Ag2 Ge1 Mg1 Te4 (Pc) / strained cells' stresses (r2SCAN+rVV10) / longitudinal modulus used as AMSET input: 61 GPa
O6 Sn2 Zr1 (Pbcn) / r2SCAN, at 300 K with vibrations / mean atomic volume at T = 300 K (r²SCAN, lattice vibrations included): 12.18 A^3/atom